Simulation summary

## OH-terminated amorphous SiO2 (4.1 OH nm⁻²), dimethylbis(methylcyclopentadienyl)hafnium adsorbed on a full inhibitor layer of acetic acid (bound by AcOH + OH* → C2H3O2* + H2O; 3.4 per nm²), lateral cell area 1.45 nm², under 10 Pa of gas
transition-state theory on HSE06-D3(BJ)//r2SCAN+rVV10 results
remark: not checked against measurements; one patch of a glass that a learned potential made; the slab has a lower form; with estimated vibrations
log10 of the equilibrium site occupancy (fraction of sites) by the intact molecule at 250 °C, neglecting reactions: -6.2

## surface-hydroxylated (-111)-oriented monoclinic HfO2 carrying 2.3 terminally bound and 2.3 bridged OH per nm², (dimethylamino)trimethylsilane adsorbed, lateral cell area 1.31 nm², under 10 Pa of gas
transition-state theory on ωB97M-V//r2SCAN+rVV10 results
remark: not checked against measurements
log10 of the equilibrium site occupancy (fraction of sites) by the intact molecule at 250 °C, neglecting reactions: -4.1

## wurtzite CoO(0001) with 5.7 bridging OH per nm² (a model of cobalt's native oxide), HfCl4 adsorbed on a full inhibitor layer of acetic acid (bound by AcOH + OH* → C2H3O2* + H2O; 5.7 per nm²), less one molecule per cell,, 1.40 nm² cell, gas at 10 Pa
transition-state theory on r2SCAN+rVV10 results
remark: not checked against measurements; with estimated vibrations
log10 of the equilibrium site occupancy (fraction of sites) by the intact molecule at 250 °C, neglecting reactions: 0.0

## OH-terminated amorphous Al2O3 (7.2 OH nm⁻²), H2 adsorbed on a full inhibitor layer of bis(dimethylamino)dimethylsilane (bound by SiMe2(NMe2)2 + H* → SiC4H12N* + C2H7N; 1.8 per nm²), lateral cell area 1.11 nm², under 10 Pa of gas
transition-state theory on rev-vdW-DF2//r2SCAN+rVV10 results
remark: r2SCAN+rVV10 missed its lab check on layers' densities and losses; one patch of a glass that a learned potential made; the slab has a lower form
log10 of the equilibrium site occupancy (fraction of sites) by the intact molecule at 250 °C, neglecting reactions: -9.2